At the GAM level, IrPt$_{6}$Pd [#123] shows a density of states within about 0.4 eV of the Fermi energy of 1.554 states/eV per atom.
At the HSE06 hybrid DFT level, Sb substituting for Ru in Ti4RuAlN2 [P-6m2] (1 in 4) shows a density of states within about 0.4 eV of the Fermi energy of 0.357 states/eV per atom.
At the HSE06 hybrid DFT level, PdIn$_{2}$ [#70] shows a density of states within about 0.4 eV of the Fermi energy of 0.293 states/eV per atom.
At the DFT-LDA level, a neutral C vacancy (site 3 of 4) in Ge$_{7}$Si$_{3}$C$_{4}$ [#8] (42-atom supercell) shows a density of states within about 0.4 eV of the Fermi energy of 0.235 states/eV per atom.
At the HISS level, a C atom occupying a N lattice site (site 1 of 4) in Hf$_{3}$Ti$_{4}$N$_{7}$ [#166] (x_C = 14.3%) shows a density of states within about 0.4 eV of the Fermi energy of 0.269 states/eV per atom.
According to r2SCAN meta-GGA, a neutral Ga interstitial in MgZn6Ga2 [Immm] (27-atom cell) has a density of states within about 0.4 eV of the Fermi energy of 0.277 states/eV per atom.
At the vdW-DF3-opt2 level, Cd substituting for Pd (site 4 of 4) in Sc3Pd7 [P-1] (1 in 21) shows a density of states within about 0.4 eV of the Fermi energy of 0.311 states/eV per atom.
According to HSE06 hybrid DFT, WCo$_{5}$Pt$_{6}$ [#65] has a density of states within about 0.4 eV of the Fermi energy of 0.360 states/eV per atom, a spin polarization near the Fermi level of -9.53 % and a max. atomic spin moment m$_{s}$ of 2.368 μB.